At the GGA-PBE level, ThGe in Fm-3m, No. 225 shows a net magnetization of 0.0 μB/atom.
According to our DFT code (PBEsol), HfO2: monoclinic HfO2 with 1 C and 4 H added, in charge state +2, structure 0f72a0 has an E_rel (start = 0) of -0.14 eV.
At the optB86b-vdW level, Pb2HgO2Cl2 in C2/m shows a density ρ of 7.80 g/cm3 and an E_hull (compound itself excluded from the hull) of -56 meV atom⁻¹.
At the DFT code (r2SCAN) level, AlSb with Ge impurities at 10^18.7 cm⁻³, grown at 525 °C under conditions corresponding to 0.4 on a scale from anion-poor (0) to anion-rich (1) (remark: in holes, at the solubility limit) shows a log₁₀(doping limit/cm⁻³) of 19.22.
According to VASP (PBEsol with hybrid band edges), beryllium-doped c-BN grown at 1000 °C (anion share 0.1) with a doping level of 10^17.1 cm⁻³ has an acceptor depth of 0.378 eV.
At the GGA-PBEsol level, the Pt contact on Ge(110) with 2 monolayers of ZnS in between shows a log10 of the mid-gap state density of 13.63 per eV and cm² and an interface separation work (W_sep) of 1.00 J m⁻².
According to band alignment (HSE06, as a correction to r2SCAN+rVV10), a (100) slab of ZrPbSi2O8 in Pmma, No. 51 (against: GaN) has a barrier height for electron injection from GaN (HSE06) of -2.91 eV, a HSE06 valence band offset (hole barrier) from GaN of 2.64 eV and a minimum band offset relative to GaN (HSE06) of -2.91 eV.
At the r2SCAN+U (on a learned potential's structures, which DFT didn't relax again where its forces were small, with any size correction from that potential's own relaxations) level, CrLiGeO4 in Pmc21, No. 26 (ion: Li, by: vacancy, directions: 1) shows an activation energy for lithium vacancy hopping of 0.04 eV.
According to our DFT code (r2SCAN), Ge, doped with 10^20.07 cm⁻³ Ga, grown at 800 °C (remark: an upper limit) has a decimal logarithm of the compensation charge density in cm⁻³ of 12.
At the r2SCAN+rVV10 level, V2BN in Cmcm shows a net magnetization of 0.0 μB/atom.
At the r²SCAN level, dysprosium aluminate in R-3c, No. 167 shows a density ρ of 7.85 g/cm3 and an E_hull (compound itself excluded from the hull) of 25 meV atom⁻¹. Experimentally, DyAlO3 (perovskite, Pnma) has a density of 7.702 g/cm³ (from unit-cell volume).
According to r²SCAN, Sn2Ni2Nd in P4/nmm, No. 129 (remark: 4f levels left out) has a calculated electronic band gap of 0.0 eV.